Compound  Space group  Case  Method  Remark  Formation enthalpy [eV]
ordered Hf0.25Zr0.75O2  Amm2, No. 38  neutral O vacancy (site 4 of 6), 24-atom cell, from the pure elements  PBEsol  doubtful  6.26
Hf3S5Se  P3m1, No. 156  neutral Se vacancy, 36-atom cell, from the pure elements  PBE+D3(BJ)  doubtful  3.65
CoNiSi4  R-3m  neutral Si vacancy (4-fold site), 24-atom cell, from the pure elements  PBEsol  -  2.29
ordered Ga0.5Al1.5O3  R-3, No. 148  neutral Al vacancy (site 2 of 2), 40-atom cell, from the pure elements  PBE  -  10.74
Ge3Si3N8  P-6  neutral Ge-on-Si antisite, 28-atom cell, from the pure elements  PBEsol  -  2.49
ordered Cd0.4Zn0.6S  Cm, No. 8  neutral S vacancy (site 5 of 5), 30-atom cell, from the pure elements  MACE-MPA-0 (machine-learned potential)  -  3.57
Ti7WC4  R3m  neutral C interstitial, 24-atom cell, from the pure elements  PBE  doubtful: it includes the strain energy of another functional's geometry  -1.98
ordered WS0.5Se1.5  P3m1, No. 156  neutral Se-on-W antisite (next to 6 Se), 24-atom cell, from the pure elements  LDA  doubtful: it includes the strain energy of another functional's geometry  4.98
YTi2Ga4  I4/mmm  neutral Ga vacancy, 28-atom cell, from the pure elements  PET-OMAD-S (machine-learned potential)  -  2.14
B20 cobalt monosilicide  -  neutral interstitial N, 32-atom cell, Si-rich  AM05  doubtful: it includes the strain energy of another functional's geometry  2.36
ordered WGe0.25Si1.75  Amm2, No. 38  neutral Ge-on-W antisite (next to 10 Si), 24-atom cell, from the pure elements  PBEsol  doubtful: it includes the strain energy of another functional's geometry  5.29
C4TaZr3  R-3m, No. 166  neutral Zr vacancy (site 1 of 2), 32-atom cell, from the pure elements  PET-MAD-S 1.6 (machine-learned potential)  -  8.01
ordered Hf0.5Zr0.5SnS4  P3m1, No. 156  neutral interstitial H, 36-atom cell, from the pure elements  SevenNet-l3i5+D3(BJ) (machine-learned potential)  -  0.28
Ge5SiN8  F-43m  neutral Ge vacancy (4-fold site), 28-atom cell, from the pure elements  revPBE+D3(BJ)  doubtful: it includes the strain energy of another functional's geometry  8.85
Se6Sn2Ti  P-3m1, No. 164  neutral interstitial Li, 36-atom cell, from the pure elements  r2SCAN  doubtful: it includes the strain energy of another functional's geometry  -1.63
AsGaInN  R3m, No. 160  neutral In-on-As antisite, 28-atom cell, from the pure elements  PBE  -  2.17
ordered Ge1.5Si1.5C  P3m1, No. 156  neutral Si-on-Ge antisite (next to 1 Ge and 3 Si), 32-atom cell, from the pure elements  PBE  -  -0.27
PdTe2 (palladium ditelluride)  Pa-3, No. 205  neutral interstitial Te, 24-atom cell, Te-rich  PBEsol  doubtful  3.97
GeIn6N8Zn  P3m1, No. 156  neutral N vacancy (site 4 of 4), 32-atom cell, from the pure elements  PW91  doubtful: it includes the strain energy of another functional's geometry  1.80
ordered PbS0.25Se0.75  P4/mmm, No. 123  neutral Se-on-S antisite, 32-atom cell, from the pure elements  PBEsol  -  -0.04
GeSbTi  P4/nmm, No. 129  neutral interstitial Ge, 24-atom cell, from the pure elements  PBEsol  -  3.38
Al5GaN6  Cm, No. 8  neutral Ga-on-Al antisite (site 1 of 5), 36-atom cell, from the pure elements  PBE  doubtful: it includes the strain energy of another functional's geometry  2.05
ordered AlTa0.5Nb0.5O4  Cm, No. 8  neutral Al vacancy (site 1 of 2), 36-atom cell, from the pure elements  LDA  doubtful: it includes the strain energy of another functional's geometry  13.64
Mo2S8VW  Cm, No. 8  neutral W-on-Mo antisite (site 1 of 2), 24-atom cell, from the pure elements  PBE+D3(BJ)  -  0.14